1. MgTiAuPt (space group No. 216): HSE density of states within about 0.2 eV of the Fermi level 0.564 states/eV per atom, mean Fermi velocity 5.670 10⁵ m/s
2. Y2ZnAl (space group Imm2): GGA-PBEsol density of states within about 0.2 eV of the Fermi level 0.848 states/eV per atom, mean Fermi velocity 2.822 10⁵ m/s, shear modulus (Hill average) 28.65 GPa, Young's modulus (Hill average) 74.53 GPa, Drude plasma energy (mean over directions) 3.216 eV, resistivity times mean free path, ρλ (mean over directions) 17.16 10⁻¹⁶ Ω m²
3. dititanium nitride (Ti2N) (space group No. 164): AM05 density of states within about 0.2 eV of the Fermi level 1.082 states/eV per atom, mean Fermi velocity 2.085 10⁵ m/s
4. LaCuN (space group No. 129): optPBE-vdW density of states within about 0.2 eV of the Fermi level 0.332 states/eV per atom